At the MACE-MPA-0 (machine-learned potential) level, monoclinic Cd1 Ir1 Sr2 (Cm) (+2.25% biaxial (001) strain at constant perpendicular cell length) (remark: without LO-TO splitting) shows a highest zone-center phonon of 149 cm-1. According to DFT (PBEsol), α-quartz silica (+1% [0001] uniaxial strain) has an energy relative to the unstrained cell of 0.363 meV/atom and a uniaxial stress, positive in tension of 0.909 GPa. At the MACE-MPA-0 (machine-learned potential) level, monoclinic Al3 Mg1 Sr2 (Cm) shows an elastic Debye temperature of 305.6 K. According to r2SCAN meta-GGA, orthorhombic Pt1 W1 (Pmma) has a density of 20.55 g/cm³, a mean distance to the nearest neighbour of 2.743 Å, a lattice constant a of 4.492 Å, a lattice constant b of 2.743 Å, a lattice constant c of 4.968 Å and a mean distance from the W site to its 12 nearest neighbours of 2.788 Å. Experiment gives Al2O3 (phase not stated) a band gap of 8.8 eV (direct). According to DSH, Al2O3 (Pnnm) has a computed band gap of 7.7 eV. According to PET-MAD-S 1.6 (machine-learned potential), trigonal C6 Nb1 Si5 (P3m1) (remark: without LO-TO splitting) has a highest zone-center phonon of 881 cm-1. At the r2SCAN meta-GGA level, triclinic Al1 Cd1 Ga3 O8 Zn1 (P1̄) shows a formation energy of -2.0 eV/atom. At the DFT (PBEsol) level, orthorhombic Ga1 La1 Ni4 (Cmmm) shows a formation energy of -0.4 eV/atom. At the DFT (PBEsol) level, tetragonal Au2 Ga1 La1 Ti1 (I4̄m2) shows a formation energy of -0.6 eV/atom. According to r2SCAN meta-GGA, CaGaSi (Imma) has a density of states within about 0.2 eV of the Fermi level of 0.319 states/eV per atom, a Drude plasma energy (mean over directions) of 5.793 eV and a resistivity times mean free path, ρλ (mean over directions) of 14.04 10⁻¹⁶ Ω m². According to r2SCAN meta-GGA, rhombohedral C2 Hf1 Mo1 W1 (R3m) has a resistivity times mean free path, ρλ (along c) of 10.66 10⁻¹⁶ Ω m². At the HISS level, tetragonal Cd1 S2 Zn1 (P4̄m2) shows a computed band gap of 3.0 eV. According to HSE06 hybrid DFT, rhombohedral silver hexafluoroantimonate (AgSbF₆) (R3̄) (under 6 GPa pressure) has a computed smallest direct gap of 3.889 eV. At the DFT (PBEsol) level, tetragonal As1 Bi2 Cs4 P1 Sr4 (I4mm) (remark: without LO-TO splitting) shows a highest zone-center phonon of 186 cm-1. In the lab, S1 Se1 Zr1 (P-3m1) shows a band gap of 1.46 eV (single crystal, n-type, approximate). At the PBE0 level, monoclinic S1 Se1 Zr1 (P2₁/m) shows a computed band gap of 2.0 eV. According to r2SCAN meta-GGA, monoclinic As3 Bi1 Cd2 Pb2 (C2) has a formation energy of 0.0 eV/atom. According to HSE06 hybrid DFT, tetragonal sodium aluminate (NaAlO₂) (I4̄2d) (keeping the NaGaO₂ lattice) has a lowest optical phonon at the zone centre (negative if imaginary) of 108.6 cm⁻¹. At the DFT (PBEsol) level, tetragonal Ge1 N2 O1 Ti1 (I4mm) shows an electron effective mass of 0.25 m_e. According to PET-OMAD-S (machine-learned potential), Mg4CdSSe4 (Imm2) (remark: without LO-TO splitting) has a highest zone-center phonon of 342 cm-1. At the r2SCAN meta-GGA level, tetragonal Hf1 Se4 Sr2 (I4/mmm) shows a hole mass (harmonic mean over directions) of 0.662 m_e. At the HISS level, tetragonal Ba1 Cd1 Eu4 (P4/mmm) (remark: doubtful: it relaxed to a cell whose proportions differ from the given one's by over 8%) shows a lowest optical phonon at the zone centre (negative if imaginary) of 27.49 cm⁻¹. According to DFT (PBEsol), Cs2K2OAt2 (I4/mmm) (on the lattice of Cs2Rb2OAt2) has a computed smallest direct gap of 1.083 eV. According to PET-OMat-S (machine-learned potential), tetragonal La1 Sc2 Zn1 (P4mm) (remark: without LO-TO splitting) has a highest zone-center phonon of 192 cm-1. According to r2SCAN+SOC, triclinic Br5 Ca2 Cl1 In1 Tl1 (P1) has a computed smallest direct gap of 3.609 eV.